DFT results

DFT-r2SCAN predicts that Cu2CeLaO2Se2 (P4mm) has an electron density of states mass of 1.4 m_e, an effective density of conduction states at 300 K of 4.3e+19 per cm³, a distance to the next conduction band of its spin of 0.07 eV, a distance to the conduction bottom of the other spin of 0.39 eV, a hole density of states mass of 12 m_e and an effective density of valence states at 300 K of 1.1e+21 per cm³. DFT-r2SCAN gives Pb3(AsO4)2 (trilead diarsenate) (R-3m) an electron density of states mass of 2.2 m_e, an effective density of conduction states at 300 K of 8e+19 per cm³, a distance to the next conduction band of 0.81 eV, a hole mass of 1.9 m_e, a hole density of states mass of 9.3 m_e and an effective density of valence states at 300 K of 7.1e+20 per cm³. r2SCAN+rVV10 predicts that GaNaTe2 (I4/mcm) has an electron density of states mass of 0.22 m_e, an effective density of conduction states at 300 K of 2.7e+18 per cm³, a distance to the next conduction band of 2.78 eV, a hole mass of 0.53 m_e, a hole density of states mass of 1.5 m_e and an effective density of valence states at 300 K of 4.5e+19 per cm³. DFT-r2SCAN predicts that AgCu3S2 (Ibam) has an electron density of states mass of 0.29 m_e, an effective density of conduction states at 300 K of 3.9e+18 per cm³, a distance to the next conduction band of 0.53 eV, a hole mass of 1.2 m_e, a hole density of states mass of 1.9 m_e and an effective density of valence states at 300 K of 6.7e+19 per cm³. r2SCAN+U predicts that RbMnScF6 (P312) has an electron density of states mass of 0.43 m_e, an effective density of conduction states at 300 K of 7e+18 per cm³, a distance to the next conduction band of its spin of 0.42 eV, a distance to the conduction bottom of the other spin of 0.36 eV, a hole mass of 32 m_e and a hole density of states mass of 18 m_e. r2SCAN+rVV10 predicts that AcSrLiS3 (P21/m) has an electron density of states mass of 0.60 m_e, an effective density of conduction states at 300 K of 1.2e+19 per cm³, a distance to the next conduction band of 0.65 eV, a hole mass of 2.5 m_e, a hole density of states mass of 5.5 m_e and an effective density of valence states at 300 K of 3.3e+20 per cm³. r2SCAN+U predicts that CrVO4 (chromium orthovanadate) (Pmn21) has an electron density of states mass of 5.9 m_e, an effective density of conduction states at 300 K of 3.6e+20 per cm³, a distance to the next conduction band of its spin of 0.01 eV, a distance to the conduction bottom of the other spin of 0.22 eV, a hole mass of 2.0 m_e and a hole density of states mass of 1.9 m_e. DFT-r2SCAN predicts that CsNiS3C3N3 (P21/c) has an electron density of states mass of 16 m_e, an effective density of conduction states at 300 K of 1.6e+21 per cm³, a distance to the next conduction band of its spin of 0.20 eV, a hole mass of 4.4 m_e, a hole density of states mass of 5.1 m_e and an effective density of valence states at 300 K of 2.9e+20 per cm³. r2SCAN+rVV10 gives ScRbP2S6 (Fdd2) an electron density of states mass of 8.5 m_e, an effective density of conduction states at 300 K of 6.3e+20 per cm³, a distance to the next conduction band of 0.00 eV, a hole mass of 3.3 m_e, a hole density of states mass of 7.2 m_e and an effective density of valence states at 300 K of 4.8e+20 per cm³. r2SCAN+U gives MnNiMg30O32 (P4/mmm) an electron density of states mass of 14 m_e, an effective density of conduction states at 300 K of 1.3e+21 per cm³, a distance to the next conduction band of its spin of 0.01 eV, a distance to the conduction bottom of the other spin of 0.77 eV, a hole mass of 22 m_e and a hole density of states mass of 10 m_e. r2SCAN+rVV10 predicts that In3Tl2Br5 (C2/m) has an electron density of states mass of 0.62 m_e, an effective density of conduction states at 300 K of 1.2e+19 per cm³, a distance to the next conduction band of 1.13 eV, a hole mass of 0.37 m_e, a hole density of states mass of 0.69 m_e and an effective density of valence states at 300 K of 1.4e+19 per cm³. r2SCAN+rVV10 gives Cs2LiNp3S8 (P1) an electron density of states mass of 4.5 m_e, an effective density of conduction states at 300 K of 2.4e+20 per cm³, a distance to the next conduction band of its spin of 0.16 eV, a distance to the conduction bottom of the other spin of 1.07 eV, a hole mass of 4.7 m_e and a hole density of states mass of 3.7 m_e. DFT-r2SCAN gives Cu3BaNa4F12 (Im-3) an electron density of states mass of 40 m_e, an effective density of conduction states at 300 K of 6.4e+21 per cm³, a distance to the next conduction band of its spin of 0.00 eV, a distance to the conduction bottom of the other spin of 2.69 eV, a hole density of states mass of 47 m_e and an effective density of valence states at 300 K of 8.2e+21 per cm³. DFT-r2SCAN predicts that ZnIr2Se4 (Fd-3m) has an electron density of states mass of 0.96 m_e, an effective density of conduction states at 300 K of 2.4e+19 per cm³, a distance to the next conduction band of 0.00 eV, a hole mass of 1.7 m_e, a hole density of states mass of 9.8 m_e and an effective density of valence states at 300 K of 7.7e+20 per cm³. DFT-r2SCAN gives MgCePN (R-3m) an electron density of states mass of 8.5 m_e, an effective density of conduction states at 300 K of 6.2e+20 per cm³, a distance to the next conduction band of 0.09 eV, a hole mass of 2.0 m_e, a hole density of states mass of 3.7 m_e and an effective density of valence states at 300 K of 1.8e+20 per cm³. DFT-r2SCAN predicts that Ti7Ca2O16 (R-3) has an electron density of states mass of 16 m_e, an effective density of conduction states at 300 K of 1.6e+21 per cm³, a distance to the next conduction band of 0.00 eV, a hole mass of 3.7 m_e, a hole density of states mass of 4.0 m_e and an effective density of valence states at 300 K of 2e+20 per cm³.